Compound; Space group; Theory; Result
ReC2; P63/mmc; DFT-PBEsol; ΔHf 1.3 eV/atom
tetragonal ordered Cd₀.₅Hg₀.₅Se; P4̄m2; PET-OMAD-S (machine-learned potential); "polycrystalline shear modulus in the Voigt-Reuss-Hill approximation 14.73 GPa; VRH Young's modulus 40.29 GPa; maximum phonon frequency at Γ (simulation cell) 181.6 cm⁻¹; Hill-averaged Poisson ratio 0.368; longitudinal sound velocity vl (polycrystalline) 3.203 km s⁻¹; vt (polycrystal) 1.464 km s⁻¹"